DFT results

With r2SCAN+rVV10, we obtain for an ultrathin sheet of PtSSe (bilayer, parallel stacking, Se over S) (remark: doubtful) an electron affinity (EA) of 5.51 eV. Calculations on an ultrathin sheet of GaSe with rVV10 yield an electron affinity (EA) of 4.05 eV. With r2SCAN+rVV10, we obtain for an ultrathin sheet of WS<sub>2</sub> (bilayer, parallel stacking, S over W) (remark: doubtful) an electron affinity (EA) of 3.98 eV. Calculations on an ultrathin sheet of Ga<sub>2</sub>SeS with r2SCAN (remark: doubtful) yield an electron affinity (EA) of 3.75 eV. Calculations on an ultrathin sheet of InGaSe<sub>2</sub> (double layer, 180° relative rotation, Se facing a hollow of the other layer) with PBEsol+D3(BJ) (remark: doubtful) yield an electron affinity (EA) of 4.63 eV. Calculations on an ultrathin sheet of WSSe (bilayer, one layer rotated by 180°, S directly above W) with r2SCAN+rVV10 (remark: doubtful) yield an electron affinity (EA) of 3.39 eV. Calculations on an ultrathin sheet of BiAsSe<sub>2</sub>Te (bilayer, parallel stacking, Te over Bi) with PBE+D3(BJ) (remark: doubtful) yield an electron affinity (EA) of 5.20 eV. With LDA, we obtain for an ultrathin sheet of Bi<sub>2</sub>Te<sub>3</sub> (two stacked monolayers, same orientation, tellurium above deeper-lying tellurium) an electron affinity (EA) of 4.69 eV. With PBE+D3(BJ), we obtain for a sheet of PtSe2 (two layers, parallel, Se over Se) an electron affinity (EA) of 4.48 eV. With r2SCAN, we obtain for an ultrathin sheet of PtO<sub>2</sub> (bilayer, one layer rotated by 180°, O over deeper-lying O) an electron affinity (EA) of 5.55 eV. Calculations on an ultrathin sheet of Sb<sub>2</sub>Se<sub>2</sub>Te with LDA (remark: doubtful) yield an electron affinity (EA) of 4.44 eV. With HSE06, we obtain for an ultrathin sheet of GeSb<sub>2</sub>Te<sub>4</sub> (remark: doubtful) an electron affinity (EA) of 4.13 eV.